crystal	space group	case	functional	remark	result
an extra Ni atom in amorphous TiSi2O6	-	mean over cells' lowest sites	r²SCAN+rVV10 on r²SCAN geometries	not checked against measurements; a learned potential made the glass; charge or spin leaves the guest in some cells; an electronic state is unsure; inside a band	(3+/2+) charge transition level above the VBM -0.55 eV
monoclinic hafnium(IV) oxide	-	nearest-neighbor Sn_{Hf}–Lu_{Hf} pair, ground-state configuration in each charge state	hybrid DFT (HSE06)	not checked against measurements	(+/0) charge transition level above the VBM 0.30 eV; rate of change with pressure of ET − EV for the (+1/0) level -6 meV/GPa; pressure coefficient of the depth of the (+1/0) charge transition level below the conduction band edge 6 meV/GPa
wurtzite gallium mononitride	-	nearest-neighbor Mn_{Ga}–As_{N} pair, ground-state configuration in each charge state	hybrid DFT (HSE06)	not checked against measurements	(0/-) charge transition level above the VBM 2.52 eV; rate of change with pressure of ET − EV for the (0/-1) level 21 meV/GPa; pressure coefficient of the depth of the (0/-1) charge transition level below the conduction band edge 17 meV/GPa
wurtzite aluminium nitride	P6₃mc, no. 186	vanadium-for-aluminum substitution, N↑ − N↓ equivalent to 0 μB at q = +2 and 1 μB at q = +1	hybrid DFT (HSE06)	-	(2+/+) charge transition level above the VBM 1.34 eV; (2+/+) charge transition level below the CBM 4.25 eV
luzonite Ga₀.₇₅Al₀.₂₅As	P4̄3m, no. 215	point defect Hf_{Al}, ordered alloy	hybrid DFT (HSE06)	spin-orbit coupling matters here, and is left out; less sure for a partly filled d or f shell; this method missed its lab check	(+/0) charge transition level above the VBM 1.40 eV; (+/0) charge transition level below the CBM 0.27 eV
ordered PbZr₀.₅Ti₀.₅O₃	R3m, no. 160	point defect Ru_{Zr}	DD-RSH-CAM	less sure for a partly filled d or f shell; a charge may not be stable; the carriers may be the host's own	(2-/4-) charge transition level above the VBM 4.40 eV; (2-/4-) charge transition level below the CBM 0.01 eV
α-quartz GeO2	P3121	Al on Ge's site next to N on O's site, in its lowest form at each charge	hybrid DFT (HSE06)	the pair may not be bound; not checked against measurements	(0/-) charge transition level above the VBM 3.00 eV; rate of change with pressure of ET − EV for the (0/-1) level -23 meV/GPa; pressure coefficient of the depth of the (0/-1) charge transition level below the conduction band edge 79 meV/GPa
zinc-blende GaAs	F-43m	interstitial W, net spin 1 μB at charge +1 and 0 μB at charge 0	hybrid DFT (HSE06)	-	(+/0) charge transition level above the VBM 0.94 eV; (+/0) charge transition level below the CBM 0.41 eV
cubic Y2O3	Ia-3	Ge on Y's site next to Zr on Y's site, in its lowest form at each charge	DD-r²SCAN	not checked against measurements	(-/2-) charge transition level above the VBM 5.95 eV; rate of change with pressure of ET − EV for the (-1/-2) level 24 meV/GPa; pressure coefficient of the depth of the (-1/-2) charge transition level below the conduction band edge 5 meV/GPa
dysprosium oxide (Dy2O3)	Ia-3	cobalt substituting for dysprosium, at the 8a Wyckoff position with 6 O nearest neighbours, average distance 2.28 Å	r²SCAN with HSE06 band edges	less sure for a partly filled d or f shell; the host's gap may be too narrow; this method missed its lab check	(-/2-) charge transition level above the VBM 4.96 eV; (-/2-) charge transition level below the CBM 0.49 eV
elemental silicon-I	-	nearest-neighbor Clᵢ–C_{Si} pair, net magnetization 1 μB (q = 0), 0 μB (q = -1), metastable geometry for q = 0	DD-r²SCAN	it has rearranged away from the named sites	(0/-) charge transition level above the VBM 1.01 eV; (0/-) charge transition level below the CBM 0.14 eV
monoclinic zirconium(IV) oxide	P2₁/c, no. 14	point defect Sb_{Zr}, N↑ − N↓ equivalent to 1 μB at q = 0 and 0 μB at q = -1	DFT (r2SCAN)	one charge is never the lowest (negative U); this method missed its lab check	(0/-) charge transition level above the VBM 2.19 eV; (0/-) charge transition level below the CBM 1.96 eV
bromellite (beryllium monoxide)	-	point defect Taᵢ	hybrid DFT (HSE06)	a lower state may be missing; spin-orbit coupling matters here, and is left out; less sure for a partly filled d or f shell; the host's gap may be too narrow; the guest may have taken a host atom's site; this method missed its lab check	(4+/3+) charge transition level above the VBM 2.76 eV; (4+/3+) charge transition level below the CBM 6.80 eV; (+/-) charge transition level above the VBM 6.83 eV; (+/-) charge transition level below the CBM 2.74 eV
zincblende Si₀.₅Ge₀.₅	-	point defect Cu_{Si}, alloy with ordered site occupancy, spin-only moment 0 μ_B at charge state -1, 1 μ_B at charge state -2	DFT (r2SCAN)	the spin is unsure; this method missed its lab check	(-/2-) charge transition level above the VBM 0.56 eV; (-/2-) charge transition level below the CBM 0.22 eV
BiSbTe₃	P2/m, no. 10	point defect Sr_{Bi}, ordered alloy	HSE06 + a hydrogenic model with r²SCAN's band mass	an unsure finite-size correction; spin-orbit coupling matters here, and is left out; this method missed its lab check	(0/-) charge transition level above the VBM 0.00 eV; (0/-) charge transition level below the CBM 0.63 eV
ordered Hf₀.₅Zr₀.₅O₂	Pc, no. 7	nearest-neighbor Ta_{Hf}–Al_{Hf} pair, atomically ordered alloy, global-minimum geometry for each charge state q	DD-r²SCAN	not checked against measurements	(+/0) charge transition level above the VBM 1.33 eV; rate of change with pressure of ET − EV for the (+1/0) level -3 meV/GPa; pressure coefficient of the depth of the (+1/0) charge transition level below the conduction band edge 16 meV/GPa